When a Mg4ZnO5(100) slab [C2/m, No. 12] (17.2 Å film) is calculated with r²SCAN, the mean nearest-neighbor separation is 2.021 Å, the slab thickness between the outermost nuclei is 16.22 Å and the minimum distance between any two atoms is 1.859 Å.

When a neutral vacant bismuth site in C15 Au2Bi (24-atom cell) is calculated with GGA-PBE, the mean outward displacement of first-shell atoms from the defect site is -0.050 Å and the largest displacement magnitude among host-lattice atoms is 0.117 Å.

We ran r²SCAN+rVV10 on a LiFeAs(100) slab [P4/nmm, No. 129] (3.7 Å film) (remark: doubtful: it includes the strain energy of another functional's geometry) and found that its γ_surf is 1.6 J m-2.

When FeNiZnSn [P4mm] is calculated with MACE-MPA-0 (machine-learned potential) (remark: doubtful: it relaxed to a cell whose proportions differ from the given one's by over 8%; without LO-TO splitting), the highest-frequency Γ mode without LO–TO splitting is 177 cm⁻¹.